Calculated properties

r2SCAN meta-GGA predicts that a Ga atom (with a share of the trapped electrons; neighbours O at 1.94, 1.97 and 1.98 Å; nearest metal Zn at 2.55 Å; 1.5 Å from the defect) at an O vacancy (charge 0; the missing O was bonded to 1 Ga and 2 Zn; nearest metals Ga at 1.5 Å, Zn at 1.7 Å, Zn at 2.8 Å, In at 3.1 Å and Ga at 3.6 Å) in low-density a-InGaZnO4 (ρ = 4.75 g/cm³) (remark: such values missed their lab check; a learned potential made the glass) has a quadrupole coupling C_Q of ⁷¹Ga of -25.5 MHz and a field-gradient asymmetry η of 0.60.